According to HSE, Sb4Se3Te2S [Pm] (remark: doubtful: it includes the strain energy of another functional's geometry) has a ΔE_mix vs. P2/m Sb4Se3Te3 and P2/m Sb4Se3S3 of 12.43 meV per atom.